First-principles data

reaction ScBr3* + Al* → ScBr2* + AlBr* on Al/Sc-terminated Al3Sc(111) precovered with 16.4 Al per nm², slab area 1.16 × 10⁻¹⁴ cm² per cell | RPBE//rev-vdW-DF2 (remark: the surface itself rearranges; the layer rearranges into a lower form than its reference; an adsorbed state may be short-lived) | activation barrier from the separately adsorbed reactants: 0.77 eV
the reaction MoOCl4* + H* → MoOCl3* + HCl* on Si-terminated Mo3Si(110) precovered with 14.8 H per nm², 1.35 nm² cell | r²SCAN+rVV10//rev-vdW-DF2 (remark: the same calculation in rev-vdW-DF2 missed its lab check on clean surfaces' barriers; the layer rearranges into a higher form than its reference, and a lower one may exist; it may split as it lands; the barrier may be too high, as the path starts above the reactants' lowest state; the barrier may be too low, as DFT didn't follow the whole path) | activation barrier from the separately adsorbed reactants: 2.09 eV
the reaction Ti(CH3)Cl3* + Al* → Ti(CH3)Cl2* + AlCl* on Al-terminated Al3Ti(110) precovered with 17.1 Al per nm², 1.4 nm² cell | r²SCAN+rVV10//rev-vdW-DF2 (remark: the same calculation in rev-vdW-DF2 missed its lab check on clean surfaces' barriers; the surface itself rearranges; the layer rearranges into a higher form than its reference, and a lower one may exist; the program warned about an electronic state; the barrier may be too low, as DFT didn't follow the whole path; DFT didn't follow the whole path; the top lies below the separated reactants or products) | activation barrier from the separately adsorbed reactants: -0.07 eV
cyclo[C(CO)CHCHCHCH]_ad + O_ad → cyclo[C(CO)CCHCHCH]_ad + OH_ad on the (111) surface of Pt | rev-vdW-DF2 (remark: this method missed its lab check) | activation barrier from the separately adsorbed reactants: 1.49 eV
conversion of Ir(CH2CHCH2)(CO)3* + H* into Ir(CO)3* + CH3CHCH2* on the Si-terminated IrSi(011) slab (bulk cell with b < a < c) | r²SCAN+rVV10//rev-vdW-DF2 (remark: the same calculation in rev-vdW-DF2 missed its lab check; a lower path, on which other bonds change too, may exist; a much lower path may exist) | activation barrier from the separately adsorbed reactants: 1.64 eV
elementary step Zr(C2H5)Br3(ads) + H(ads) → ZrBr3(ads) + C2H6(ads) on D023-ZrAl3(110) (Al termination) | RPBE//rev-vdW-DF2 | activation barrier from the separately adsorbed reactants: 0.61 eV
reaction Al(C2H5)2* + CuCl* → Al(C2H5)2Cl* + Cu* on Al/Cu-terminated η2-CuAl(001) (axes b < c < a) | RPBE//rev-vdW-DF2 (remark: the path's real top is probably higher; only an estimate, as no saddle converged) | activation barrier from the separately adsorbed reactants: 0.65 eV
reaction of adsorbed Si3H8 with adsorbed fluorine to form adsorbed SiH3SiH2SiH2 and adsorbed HF on Si/Ti-terminated C54-TiSi2(131), with cell axes ordered a < b < c | optB88-vdW//rev-vdW-DF2 (remark: the same calculation in rev-vdW-DF2 missed its lab check; only an estimate, as no saddle converged; further bonds break past the saddle) | activation barrier from the separately adsorbed reactants: 2.02 eV
reaction TiF4* + SiI3* → TiF3* + SiFI3* on the Si/Ti-terminated Ti5Si3(0001) surface | r²SCAN+rVV10//rev-vdW-DF2 (remark: the same calculation in rev-vdW-DF2 missed its lab check; run without spin, with rev-vdW-DF2's change with spin added; the program warned about an electronic state; the top lies below the separated reactants or products) | activation barrier from the separately adsorbed reactants: 1.94 eV
reaction ScI3* + SiCl3* → ScI2* + SiCl3I* on Sc/Si-terminated ScSi(010) (axes c < a < b) | RPBE//rev-vdW-DF2 (remark: close to its periodic image, so may depend on the cell's size; only an estimate, as no saddle converged; a reactant or product has no intact minimum; further bonds break past the saddle) | activation barrier from the separately adsorbed reactants: 1.11 eV
*MoHF4 + *H → *MoF4 + *H2 on Mo(110) | rev-vdW-DF2 (remark: this method missed its lab check; only an estimate, as no saddle converged) | activation barrier from the separately adsorbed reactants: 0.50 eV
the reaction Al(CH3)2* + CuCl* → Al(CH3)2Cl* + Cu* on Al/Cu-terminated θ-CuAl2(101) | r²SCAN+rVV10//rev-vdW-DF2 (remark: the same calculation in rev-vdW-DF2 missed its lab check; the saddle is only one stage's, and another may be higher; DFT didn't follow the whole path; the top lies below the separated reactants or products) | activation barrier from the separately adsorbed reactants: -0.03 eV